Computed values

r²SCAN run on Sc2GeSe [#166] finished: reflectance at 450 nm = 38 %, reflectance at 550 nm = 40 %, reflectance at 633 nm = 44 %, reflectance at 650 nm = 45 %
r²SCAN run on SmNiB4 [I4/mmm] finished: reflectance at 450 nm = 41 %, reflectance at 550 nm = 47 %, reflectance at 633 nm = 48 %, reflectance at 650 nm = 49 %
r²SCAN run on Mo2Ta [#164] finished: reflectance at 450 nm = 58 %, reflectance at 550 nm = 56 %, reflectance at 633 nm = 57 %, reflectance at 650 nm = 58 %
r²SCAN run on AlYLaGe [#38] finished: reflectance at 450 nm = 47 %, reflectance at 550 nm = 44 %, reflectance at 633 nm = 45 %, reflectance at 650 nm = 46 %
r²SCAN run on Pt5Fe [#189] finished: reflectance at 450 nm = 61 %, reflectance at 550 nm = 66 %, reflectance at 633 nm = 69 %, reflectance at 650 nm = 70 %
r²SCAN run on Sn4IrRh2 [#12] finished: reflectance at 450 nm = 44 %, reflectance at 550 nm = 49 %, reflectance at 633 nm = 52 %, reflectance at 650 nm = 52 %
r²SCAN run on Al8Ca3 [#71] finished: reflectance at 450 nm = 62 %, reflectance at 550 nm = 57 %, reflectance at 633 nm = 56 %, reflectance at 650 nm = 57 %
r²SCAN run on ZnNb [#123] finished: reflectance at 450 nm = 55 %, reflectance at 550 nm = 50 %, reflectance at 633 nm = 49 %, reflectance at 650 nm = 49 %
r2SCAN+rVV10 run on Y3As2Te [P-3m1] finished: reflectance at 450 nm = 33 %, reflectance at 550 nm = 27 %, reflectance at 633 nm = 26 %, reflectance at 650 nm = 25 %
r²SCAN run on Al6PtLa2Si4 [#166] finished: reflectance at 450 nm = 48 %, reflectance at 550 nm = 46 %, reflectance at 633 nm = 52 %, reflectance at 650 nm = 52 %
r²SCAN run on Ga4PdY [#63] finished: reflectance at 450 nm = 63 %, reflectance at 550 nm = 64 %, reflectance at 633 nm = 66 %, reflectance at 650 nm = 66 %
r²SCAN run on SnPd8 [#139] finished: reflectance at 450 nm = 59 %, reflectance at 550 nm = 64 %, reflectance at 633 nm = 67 %, reflectance at 650 nm = 67 %